DFT results

GaH3 [Immm] by RPA@r2SCAN -> ΔE_f 0.37 eV per atom
Pt3Cu [I4/mmm] by DFT-HSE06 -> D(E) averaged from about 0.2 eV below to about 0.2 eV above E_F 0.925 states/eV per atom, average v_F 3.217 10⁵ m/s
CrTiSi3C5 [P3m1] by OFR2 -> ΔE_f -0.06 eV per atom
CsRbCdMg2O4 [Cm] by DFT-PBEsol -> V/N 16.7 Å³ per atom
Na2AgAuSe2 [P-6m2] by MACE-MPA-0 (machine-learned potential) (remark: without LO-TO splitting) -> ω_max(Γ) 161 cm^-1
hcp Cd [P63/mmc], at 3 GPa by PET-OMat-S (machine-learned potential) (remark: doubtful: it relaxed to a cell whose proportions differ from the given one's by over 8%; without LO-TO splitting) -> ω_max(Γ) 141 cm^-1
Be2MgCdSe4 [I-4] by HISS -> theoretical E_g 3.84 eV
La5ScRh2Zn4 [I4mm] by DFT-PBEsol (remark: doubtful: the cell and its end members may not have kept one structure) -> mixing energy relative to Sc3RhZn2 and La3RhZn2 in the P4/mmm structure 31.62 meV/atom
Te2P2S [R-3m] by BEEF-vdW -> bulk modulus B_0 30 GPa
Mg3Mn3Se4Te2 [P3m1] by CHGNet 0.3.0+D3(BJ) (machine-learned potential) (remark: not the ground state; without LO-TO splitting) -> ω_max(Γ) 245 cm^-1
SrHfP2O8 [P-3m1] by r2SCAN+D3(BJ) -> ΔE_f -3.09 eV per atom
AgAu2Cu5 [Cmmm] by DFT (LDA) -> theoretical E_g 0.00 eV
Mg2PtSn [P63/mmc] by DFT-PBEsol -> theoretical E_g 0.00 eV
2H-SiC, +0.8% axial strain in the [1-100] direction by GFN1-xTB (tight binding) -> strain energy per atom 0.790 meV/atom, uniaxial stress (+ tensile, − compressive) 2.803 GPa
Hg4Br3Cl3I2 [Fmm2] by DFT (LDA) -> average electron effective mass 0.18 mₑ
Sr2CuInO3S [P4/nmm], (001) biaxial strain, ε = +1.6% by DFT-HSE06 -> (001) out-of-plane strain -1.532 %
As2S3 [Pnma] by PET-OMat-S+D3(BJ) (machine-learned potential) -> lowest ω_opt(Γ) (< 0 if imaginary) 15.44 cm^-1
Ni2BiPO7 [Cm], lattice parameters set to Ni2VPO7 values by PBEsol+DMFT -> largest persistent d-electron local moment in the paramagnet 1.880 μ_B, largest instantaneous d-electron local moment 1.916 μ_B
Ca2Cu4SeS3 [Cm] by PBEsol+D3(BJ) -> theoretical direct band gap 0.896 eV
In2Ga3As3P2 [R3m] by DFT-HSE06 -> theoretical direct band gap 0.814 eV, reciprocal of the direction-averaged inverse hole effective mass 0.171 mₑ
ZrRhPdAu [Pmmm], +1.6% uniaxial strain along [010], other dimensions held by r2SCAN+SOC -> theoretical E_g 0.00 eV
BaZn2Ni [R-3m] by DFT-PBEsol -> ρ(300 K) 35.2 μΩ cm
ZrIn6 [Fm-3m] by MS-PBEl -> D(E) averaged from about 0.2 eV below to about 0.2 eV above E_F 0.506 states/eV per atom
MgCdCu [P4/nmm], lattice parameters set to MgAgCu values by DFT-PBEsol (remark: doubtful: it relaxed to a cell whose proportions differ from the given one's by over 8%) -> D(E) averaged from about 0.2 eV below to about 0.2 eV above E_F 0.258 states/eV per atom, Drude ħω_p (rms average over x, y and z) 7.678 eV, in-plane Drude plasma frequency 7.937 eV, ħω_p,c 7.131 eV, ρ_0λ averaged over transport directions 10.27 10⁻¹⁶ Ω m², basal-plane ρλ 9.523 10⁻¹⁶ Ω m²